First-principles data

diamond cubic silicon, Bi_Si–Se_Si, charge 0, spin 1/2, about C3v symmetry, nucleus: Si with 4 Si at 2.35 to 2.36 Å, 3.85 Å from the atom with the most spin, mean of 3 alike by PBEsol on HSE06 geometries (remark: probably depends on the cell's size; the isotropic part lacks core polarization) -> isotropic ²⁹Si hyperfine coupling a -9.75 MHz, axial ²⁹Si hyperfine coupling b (A∥ = a + 2b) -0.61 MHz
4H-silicon carbide, Mg_Si–F_i, 4H polytype, charge +1, spin 1, on the quasi-cubic site of Si, about Cs symmetry, nucleus: Si with 4 C at 1.85 to 1.95 Å and 1 Mg at 2.58 Å, 1.87 Å from the atom with the most spin, mean of 2 alike by DD-PBE0 on HSE06 geometries (remark: the isotropic part lacks core polarization) -> isotropic ²⁹Si hyperfine coupling a 12.2 MHz, axial ²⁹Si hyperfine coupling b (A∥ = a + 2b) -0.54 MHz